Calculated properties

According to DFT-PBE, ScRe (Pm-3m) has a volume of 17.2 A^3/atom. At the DFT-r2SCAN level, Li4In2O5 (Cmmm) shows a volume of 11.0 A^3/atom. At the DFT-r2SCAN level, Mg2AlO2(BO3) (Pbam) shows a volume of 8.9 A^3/atom. According to DFT-r2SCAN, NaNbB2O6 (Cc) has a volume of 13.5 A^3/atom.